DFT (r2SCAN) gives Zr5Ga2C3 [R-3m, #166] a density of states within about 0.2 eV of the Fermi level of 0.280 states/eV per atom, a shear modulus (Hill average) of 105.3 GPa, a Young's modulus (Hill average) of 254.6 GPa, an elastic constant C11 of 310.7 GPa, an elastic constant C12 of 77.40 GPa and an elastic constant C13 of 73.73 GPa. DFT (r2SCAN) gives rocksalt gallium telluride [Fm-3m, #225] a density of states within about 0.2 eV of the Fermi level of 0.393 states/eV per atom and a mean Fermi velocity of 11.47 10⁵ m/s.